r²SCAN+D3(BJ)-ATM gives the (0001) surface of ScTi3In3 [P63/m] (11.7 Å film) a density of states within about 0.2 eV of the Fermi level of 1.016 states/eV per atom.
OFR2 predicts that Ta4In [#12] has a density of states within about 0.2 eV of the Fermi level of 0.906 states/eV per atom.
HSE06 gives the (100) surface of LuCo2Ge2 [#139] (t_film = 3.9 Å) a density of states within about 0.2 eV of the Fermi level of 0.552 states/eV per atom.
LDA gives the (010) surface of MnAl2 [#70] (t_film = 9.8 Å) a density of states within about 0.2 eV of the Fermi level of 0.670 states/eV per atom, a spin polarisation near the Fermi level of -49.28 % and a largest spin moment on one atom of 2.286 μB.